With HSE06 hybrid DFT, we obtain for Fe on Ga's site next to In on Ga's site in wurtzite GaN [P63mc] (charge +1, spin 2, about Cs symmetry, nucleus: Ga with 4 N at 1.93 to 1.99 Å, 3.16 Å from the atom with the most spin, mean of 2 alike) a ⁶⁹Ga quadrupole coupling constant of 15.5 MHz, a η of 0.16, a spin density integrated over the atom's Voronoi cell of 0.008 electrons, a spin-up minus spin-down s occupation in the atom's PAW sphere of 0.003 electrons and a p-projected spin magnetization within the atom's PAW sphere of 0.004 electrons.